{"compound": "monoclinic Fe₂Pd₃Ni₃", "space_group": "Pm, no. 6", "system": "biaxially strained by -0.75% in the (001) plane", "method": "AM05", "density of states within about 0.2 eV of the Fermi energy [states/eV per atom]": 1.034, "near-EF spin polarization [%]": -63.14, "largest local magnetic moment (spin contribution) [Bohr magnetons]": 2.775}